## Pd-Al compound Pd2Al3 (space group P-3m1, trigonal), unsupported (0001) film with a thickness of 2.06 nm, made, 20 atomic planes, both surfaces ending in Al 1.02 Å above the adjacent Pd plane as cut
PBEsol on rescaled r2SCAN geometries results
remark: not checked against measurements
excess energy with respect to bulk at 0 K: 0.152 eV per atom
effective surface energy γ_eff at 0 K (excess energy per nominal area): 1.59 J m⁻²